Crystal	Space group	Case	Functional	Remark	Calculated Eg^dir [eV]
Al3PAsSb	C222	-3% uniaxial strain along [010], other dimensions held	HLE17	-	1.934
SnHfSi2O8	P2/m	same cell size and shape as SnGeSi2O8	DFT (r2SCAN)	-	2.834
BaSrScSbO6	Cm	-	DFT (LDA)	-	3.666
SrSn2S3	I4/mmm	on the lattice of CaSn2S3	AM05	doubtful: the gap is so narrow that the bands may be crossed or inverted	0.033
K2TlInCl8	I-4	under 1 GPa pressure	DD-r2SCANH	-	5.779
In2AlGa3As6	P1	-	DFT (r2SCAN)	-	0.824
BaSn2Te3	C2/c	-	TASK	-	1.796
Li2NaInCl6	R3	under biaxial strain of -2.4% in the (10-10) plane	GW (G₀W₀@HSE06)	-	6.815